First-principles data

- HfPtS4 (C2/m), sheet, 2 layers: rev-vdW-DF2 IP 6.2 eV
- cubic Mg6TiO8 (Fm-3m, no. 225), Ga(Mg), dopant: Ga, 16.7%: PBEsol+DMFT largest screened d-shell local moment in the paramagnetic phase 0.937 Bohr magnetons, maximum equal-time d-shell moment 1.351 Bohr magnetons
- cubic Al5S8 (F-43m, no. 216): r2SCAN+D3(BJ)-ATM density of states N(E) averaged over approximately EF ± 0.4 eV 0.400 states/eV per atom
- orthorhombic Ca2VO4 (Pbam, no. 55): PBEsol (remark: without LO-TO splitting) top zone-centre optical mode 689 cm-1
- orthorhombic Co3Si (Cmcm, no. 63), (010)-oriented surface, 7.3 Å thick film: r2SCAN work function φ 4.8 eV
- orthorhombic zirconium disilicide (Cmcm, no. 63), Fe(Si) (next to 2 Si and 6 Zr), 1 of 36 replaced: rMS-RPBEl density of states N(E) averaged over approximately EF ± 0.4 eV 0.235 states/eV per atom, spin polarization ratio near the Fermi energy -1.49 %, cell spin magnetic moment 3.283 Bohr magnetons, largest on-site spin moment 2.657 Bohr magnetons
- monoclinic Cs2ZnPo2 (C2/c, no. 15), K(Cs), 1 of 12 replaced: r2SCANh calculated largest energy gap near the Fermi level 2.253 eV, calculated energy gap between occupied and unoccupied states 2.253 eV
- tetragonal SrPt2GaGe (P4/nmm, no. 129): PBEsol density of states N(E) averaged over approximately EF ± 0.4 eV 0.554 states/eV per atom
- ZrTi3Pt4Si4 (Pm), V substituting for Ti (site 1 of 3), 1 in 6: PBEsol substitution energy E_sub 1.2 eV
- trigonal Ni2CuIn2 (P3m1, no. 156): r2SCAN mean atomic volume 16 A^3/atom
- rhombohedral Sr2SnI6 (R-3m, no. 166), Sn(i)^{×}, 36-atom simulation cell: r2SCAN+D3(BJ) (remark: doubtful) cell spin magnetic moment 0.192 Bohr magnetons, largest on-site spin moment 0.045 Bohr magnetons
- trigonal Rb2NaRhCl6 (P-3m1, no. 164), (10-10)-oriented surface, 18.0 Å thick film: mBEEF (remark: doubtful: it includes the strain energy of another functional's geometry) specific surface energy 0.1 J/m²